First-principles data

1. isolated neutral Ti–Ag atom pair, collision treated classically, repulsive wall only, lowest state found, as a function of relative translational energy: scalar-relativistic PBE0 (remark: not checked against measurements) MTCS at 100 eV 4.02 Å², MTCS at 300 eV 2.49 Å², MTCS at 1000 eV 1.38 Å², MTCS at 3000 eV 0.709 Å²
2. B at the Σ17 (530)[001] symmetrical tilt grain boundary in body-centred cubic Mo, one solute per 0.87 nm² of boundary area: r2SCAN (remark: this method missed its lab check) solute binding energy at the most stable site relative to an interstitial site in bulk Mo, negative if bound -3.23 eV
3. the hcp Ru(0001) / 12.3 N atoms per nm² / hcp Ru(0001) junction, listed from the bottom up, close-packed rows parallel: r2SCAN (remark: an idealized interface) net charge per unit area of the N from Bader analysis -12.4 e/nm²
4. Cl-atom loss on electron ionization of gaseous RuFCl (products: RuF⁺ + Cl + 2 e⁻): r2SCAN-D4//ωB97X-D3(BJ) (remark: not checked against measurements) thermochemical threshold at 0 K 12.66 eV
5. N atom transfer from adsorbed CH2N to the Al-terminated RuAl(100) surface, leaving CH2*: harmonic transition-state theory on rev-vdW-DF2 (remark: this method missed its lab check on barriers) log10 kf(200 °C) in s⁻¹ -4.6, log10 kf(300 °C) in s⁻¹ -1.6, log10 kf(400 °C) in s⁻¹ 0.6, common logarithm of the rate constant of the back reaction in s⁻¹ per site, at 300 °C and unit coverages -0.5
6. defective anatase TiO2 (8 f.u. cell, 2 Ti → W, 1 Ti vacancy), minimum-energy configuration among those examined, symmetry P2, at zero applied stress, ideal anatase axes ordered a ≤ b: PBEsol (remark: the same calculation in r2SCAN+rVV10 missed its lab check; the cell is polar, so this may be a frozen ferroelectric's response) soft-mode wavenumber along a 93 1/cm, frequency of the b-polarised soft phonon 93 1/cm, soft-mode frequency ωs in the c direction 270 1/cm, soft-mode fraction of the ionic dielectric constant along a 0.11, soft-mode dielectric strength normalised to the sum over all polar phonons (E ∥ b) 0.11, proportion of the ionic dielectric response along c arising from the soft phonon 0.11
7. amorphous In-Zn-O with In:Zn = 1:3, In atom (with a share of the trapped electrons; neighbours O at 2.11, 2.24, 2.26 and 2.44 Å; nearest metal Zn at 2.74 Å; 1.89 Å from the defect) at an O vacancy (charge 0; the missing O was bonded to 1 In and 3 Zn; nearest metals Zn at 1.7 Å, In at 1.9 Å, Zn at 2.1 Å, Zn at 2.4 Å and Zn at 3.2 Å): r2SCAN (remark: not checked against measurements; a learned potential made the glass; it may ionize in a larger cell; with the core hole its sign may differ) In 1s BE shift (initial state only) vs. mean In BE of the defect-free film 0.30 eV, initial-state chemical shift of the In 1s XPS binding energy from the same atom's defect-free value 0.07 eV
8. clean a-InGaZnO4 slab, In atom (bonded to 3 Cl, and to 2 O of the surface) of intact adsorbed InCl3, θ = 0.86 nm⁻²: PBEsol ΔSCF on r2SCAN+rVV10 geometries (remark: its lab check passed, but had no case like this; one small patch, and a learned potential made the glass; its calibration, in a metal, may not carry over) indium 3d5/2 ionisation energy referred to the adsorbate-free surface's vacuum level after calibration against a single measured line 451.00 eV
9. pristine W(110), trimethylaluminium adsorbed on a full inhibitor layer of acetic acid (bound by AcOH → C2H3O2* + ½ H2; 7.4 per nm²), less one molecule per cell,, in-plane cell area 1.48 nm²: r2SCAN+rVV10 (remark: not checked against measurements; a better pose may have been missed; the inhibitors move aside, over an unknown barrier) molecular adsorption energy, E(surface + molecule) − E(surface) − E(molecule) -0.44 eV
10. one Na atom on free-standing monolayer 1H-WSe2 with two neighbouring Se vacancies in the upper face, where it lands from above, in a periodic sheet of 79 atoms: HSE06+rVV10 on r2SCAN+rVV10 geometries top filled electronic level, measured from the vacuum level on the side where the atom sits -4.56 eV, ε_LUMO relative to E_vac on the atom's side -3.68 eV
11. a-Al2O3 slab with 7.2 surface OH per nm², reaction O-H* + Ru(tmm)(CO)3 → O-Ru(CO)3(tmm·H)* (Ru(tmm)(CO)3 = tricarbonyl(trimethylenemethane)ruthenium) at a full inhibitor layer of butylphosphonic acid (bound by BuPO3H2 + OH* → PC4H10O3* + H2O; 5.4 per nm²), in-plane cell area 1.11 nm², pressure of the gas 10 Pa: transition-state theory on rev-vdW-DF2//r2SCAN+rVV10 (remark: not checked against measurements; a structure isn't fully relaxed; from a constrained structure, not a true saddle; one patch of a glass that a learned potential made; the reference layer relaxed to a lower form; the slab has a lower form; with estimated vibrations) log10(k/s⁻¹) from the adsorbed state at 250 °C -120.9
12. the gas-phase dissociative ionization e⁻ + CoF → Co + F⁺ + 2 e⁻: r2SCAN-D4//ωB97X-D3(BJ) (remark: not checked against measurements; a ground state's spin is unsure) thermochemical threshold at 0 K 22.22 eV
13. α-cristobalite SiO2(101) with a surface NH2 density of 4.9 nm⁻², inhibitor layer of butanethiol (bound by BuSH + NH2* → C4H9S* + NH3), in-plane cell area 1.63 nm²: r2SCAN+rVV10 (remark: this method missed its lab check on layers' densities and losses; the slab has a lower form; this layer may not form) reaction energy per additional molecule on increasing the coverage from 3.7 to 4.3 nm⁻² -0.18 eV, reaction energy per additional molecule on increasing the coverage from 4.3 to 4.9 nm⁻² -0.25 eV
14. gaseous GaH2(OiPr): PBE0-D3(BJ) shortest centre–ligand Ga–H bond length 1.540 Å, longest Ga–H coordination distance at the Ga center 1.550 Å, Ga-L bond length (L bound through O) 1.774 Å, intrinsic atomic orbital charge on the central Ga 0.74 e, net Bader charge on the Ga center 1.38 e
15. thin TaN layer, melted and quenched, on top of an fcc-Rh(100) surface, film areal density 43×10¹⁴ cm⁻², averaged over 2 structural models, A = 116 Å²: PBEsol + Boltzmann transport (remark: the same calculation in r2SCAN missed its lab check; a learned potential made the layer) diffusivity of surface scattering, 1 - p (0 if perfectly specular) 0.762, surface-scattering contribution to the resistivity–thickness product per surface, thick-film limit 5.11 μΩ cm nm
16. gaseous Me2SO2, name: dimethyl sulfone: PBE0-D3(BJ)//ωB97X-D3(BJ) (remark: not checked against measurements; the ion is at best metastable) E(neutral) − E(anion) at the optimised anion geometry (weakly bound fragments) 2.75 eV